Calculated properties

| Crystal | Symmetry | Theory | Result |
|---|---|---|---|
| As3MgZn3 | Imm2, #44 | r2SCAN | shear elastic modulus 27 GPa; Young's modulus (Y) 70 GPa |
| NaSrPd4Si4 | Cmmm | r2SCAN | net spin moment 0.00 Bohr magnetons per atom |
| Ra6AgS5 | Cmcm | r2SCAN+rVV10 | volume per atom 36.2 Å³ per atom |
| Cs3Mo2N5 | I41, #80 | r2SCAN | enthalpy of formation -0.56 eV atom⁻¹ |